[r2SCAN] N diffusion along the coincidence interface of Ru(0001) with N-terminated TiN(111), 16:13 supercell match, relative rotation 13.9°, with the strain (0.3% and 0.3%) applied to TiN (remark: this method missed its lab check; an idealized interface; some host atoms leave their sites in the lowest form): interstitial N migration energy along [2-1-10] = 1.63 eV, interstitial N migration energy along [01-10] = 1.63 eV
[PBEsol] N diffusion along the Rh(111)/Si-terminated 3C-SiC(111) coincidence interface, 4:3 supercell match, relative rotation 30°, with the strain (0.7% and 0.7%) applied to SiC (remark: the same calculation in r2SCAN missed its lab check; an idealized interface): interstitial N migration energy along [-101] = 1.66 eV, interstitial N migration energy along [1-21] = 1.66 eV